First-principles data

strontium iridium germanide Sr2IrGe (space group Amm2) by PET-OMAD-S (machine-learned potential) (remark: without LO-TO splitting) → highest zone-center phonon 242 cm⁻¹
silver gallium tin oxide AgGaSnO4 (space group I-4), on the lattice of AgScSnO4 by GGA-PBEsol (remark: without LO-TO splitting) → highest zone-center phonon 711 cm⁻¹
C1 N1 Zr4 (space group Cmmm) by HSE (remark: without LO-TO splitting) → highest zone-center phonon 614 cm⁻¹
intermetallic GaAuBi2 (space group R3m) by r²SCAN (remark: without LO-TO splitting) → highest zone-center phonon 173 cm⁻¹